Calculated properties

crystal & space group & system & functional & substitution energy E_sub [eV] \\
\hline
tetragonal Sr2TeH2 & No. 139 & Se-on-Te substitution (Se_Te), 1 out of 9 & DFT (r2SCAN) & -0.33 \\